{"compound": "bixbyite In2O3", "system": "C on the O site complexed with Sn on the In site, charge 0, spin 1/2, on the In site with 6 O at a mean 2.18 Å, about C1 symmetry, nucleus: In with 1 C at 2.15 Å and 5 O at 2.19 to 2.29 Å, 2.15 Å from the atom with the most spin", "method": "hybrid DFT (HSE06)", "remark": "the isotropic part lacks core polarization", "¹¹⁵In isotropic hyperfine constant [MHz]": -154, "axial component of the ¹¹⁵In hyperfine tensor, (A∥ − a_iso)/2 [MHz]": 6.48}